First-principles data

## Ni2YbP2 in I4/mmm
DFT (r2SCAN) results
volume: 13.7 Å³/atom

## Ni2Ag3F7 in Immm
r2SCAN+U results
volume: 12.8 Å³/atom